Simulation summary

According to r²SCAN, MgHg3S4 in P-43m has an E_f of -0.58 eV/atom.

At the OFR2 level, TiBi in P6_3/mmc (initial symmetry P63/mmc) shows an E_f of -0.12 eV/atom.

At the r²SCAN level, MgHgZn2Te4 in Ama2 shows an E_f of -0.58 eV/atom.

At the PET-MAD-S 1.6 (machine-learned potential) level, BaHg2P2 in P-3m1 shows an E_f of -0.46 eV/atom.

At the r²SCAN level, Mg3Hg3Se5Te in P3m1 shows an E_f of -0.80 eV/atom.

According to MACE-MPA-0 (machine-learned potential), Pt6Mn5Ru in C2/m (remark: not the ground state) has an E_f of -0.24 eV/atom.

According to r²SCAN, Au6Mn5 in Immm (remark: not the ground state) has an E_f of -0.25 eV/atom.

According to PBEsol, Pb2AlNbO6 in Fm-3m has an E_f of -2.26 eV/atom.

When TiSe (phase not stated) is measured, the formation enthalpy is -222 kJ/mol (298.15 K, provisional value, uncertainty 42 kJ/mol, phase homogeneity range uncertain, calorimetry). According to r²SCAN, TiSe in Pnma has an E_f of -1.27 eV/atom.

At the HSE06 level, Sn2SiGeO8 in Pmma shows an E_f of -1.90 eV/atom.

At the PBEsol level, CaAgO2 in P4/mmm shows an E_f of -1.57 eV/atom.

At the r2SCAN+rVV10 level, CuFe2Se4 in C2/m (remark: doubtful: it includes the strain energy of another functional's geometry) shows an E_f of -0.23 eV/atom.